Calculated properties

- MnFe3Al in P21/c: DFT (r2SCAN) μ_0M_s 2.01 T, spin polarization P at the Fermi energy -29 %
- Rb2CaMnF6 (rubidium calcium manganese fluoride) in Fm-3m, no. 225: r²SCAN+U μ_0M_s 0.36 T
- C26H24CuF2N4O8 in P-1: r²SCAN+rVV10 μ_0M_s 0.019 T
- Mn2TaSi (manganese tantalum silicide) in Fm-3m, no. 225: DFT (r2SCAN) μ_0M_s 0.24 T, spin polarization P at the Fermi energy -100 %
- TiVSn4 intermetallic in I4/mcm, no. 140: DFT (r2SCAN) μ_0M_s 0.069 T, spin polarization P at the Fermi energy -56 %
- Y5NiBi2 intermetallic in Pnma, no. 62: r²SCAN+rVV10 μ_0M_s 0.063 T, spin polarization P at the Fermi energy 34 %
- Ac2NiMnO6 (actinium nickel manganese oxide) in C2/m, no. 12: r²SCAN+U μ_0M_s 0.48 T
- Fe5Co2 intermetallic in R-3m, no. 166: DFT (r2SCAN) μ_0M_s 2.50 T, spin polarization P at the Fermi energy -6 %